Q: What does r2SCAN give for a (010) slab of Ge7Si9 [P1, triclinic]?
A: The surface energy is 1.39 J/m2.

Q: What does r2SCAN, at 300 K with vibrations give for CuZn2ScO4 [P-3m1, trigonal]?
A: The volume at 300 K with vibrations by r2SCAN is 12.35 Å³ per atom.

Q: What does r2SCAN give for Hf6IrGa2 [I4/mcm, tetragonal]?
A: The density is 13.29 g/cm³, the energy above competing phases is 52 meV/atom, the cohesive energy is 6.19 eV/atom and the states at Fermi level is 0.66 per eV per atom.

Task: estimate the r2SCAN+rVV10 result for Li2VF6 [Pnma, orthorhombic].
Answer: bulk modulus 34 GPa

Q: What does HSE06 give for Ba2GaNbO6 [Fm-3m, cubic]?
A: The computed band gap is 4.81 eV.

Q: What does r2SCAN give for Ba3Ir2O7 [I4/mmm, tetragonal]?
A: The shear modulus is 61 GPa and the Young's modulus is 161 GPa.

Q: What does r2SCAN give for a (100) slab of Sc8C5 [C2/m, monoclinic]?
A: The surface energy is 1.33 J/m2.

Task: estimate the r2SCAN result for a (2-1-16) slab of Zn2ScSbO6 [R3, rhombohedral] (remark: may be polar).
Answer: surface energy 1.51 J/m2

Q: What does r2SCAN+U give for CuFe3O6 [R3, rhombohedral]?
A: The shear modulus is 92 GPa and the Young's modulus is 240 GPa.

Task: estimate the r2SCAN result for HfMnHg2 [P4/nmm].
Answer: bulk modulus 84 GPa

Q: What does r2SCAN give for a (10-10) slab of PdPt3Pb4 [P-3m1, trigonal]?
A: The work function is 4.06 eV.

Q: What does r2SCAN give for Ca6Sb(BO3)2As [P-3m1, trigonal]?
A: The net magnetic moment is 0.00 μB/atom.

Q: What does r2SCAN+U give for Cs2Ni2C6O15 [R-3c, rhombohedral] (remark: the magnetic order is undecided)?
A: The largest atomic moment is 1.75 μB, the magnetisation is 0.00 T and the lead of parallel spins over the best other order is -0.3 meV per magnetic atom.

Q: What does r2SCAN give for Fe3Pd [Fm-3m, cubic]?
A: The bulk modulus is 179 GPa.

Task: estimate the r2SCAN+rVV10 result for a (010) slab of Pd2(SeO3)(TeO3) [Pm, monoclinic].
Answer: ionization energy 5.68 eV

Task: estimate the r2SCAN result for WTcIr2 [P4/mmm, tetragonal] (remark: the magnetic order is undecided).
Answer: largest atomic moment 0.26 μB, magnetisation 0.05 T, size of the spin polarisation at Fermi level 3 % and lead of parallel spins over the best other order 0.0 meV per magnetic atom

Q: What does PBEsol give for Ce2MnN3 [Immm, orthorhombic]?
A: The net magnetic moment is 0.00 μB/atom.

Task: estimate the r2SCAN result for Zr36Au16C18PS [Pm, monoclinic].
Answer: volume 16.9 Å³/atom

Q: What does r2SCAN give for SnSeS [P3m1, trigonal]?
A: The density is 4.88 g/cm³, the energy above competing phases is 14 meV/atom and the cohesive energy is 3.36 eV/atom.

Q: What does the study of a defect (r2SCAN+rVV10, against HSE06's band edges) give for Zn on Al's site in Al2SbP [I-42d]?
A: The defect's formation energy in mid-gap, under the growth that favours it is 0.35 eV.

Q: What does r2SCAN give for Mn16Ni47B [I4/mmm, tetragonal]?
A: The density is 8.54 g/cm³, the energy above competing phases is 26 meV/atom, the cohesive energy is 4.51 eV/atom and the states at Fermi level is 0.47 per eV per atom.

Q: What does r2SCAN give for KLiGdF5 [P21/c, monoclinic] (remark: the magnetic order is undecided)?
A: The net magnetic moment is 0.88 μB/atom.

Q: What does r2SCAN give for Zr14N19 [Cmcm, orthorhombic]?
A: The net magnetic moment is 0.00 μB/atom.

Q: What does r2SCAN give for Hf3B2Te [P-3m1, trigonal]?
A: The net magnetic moment is 0.00 μB/atom.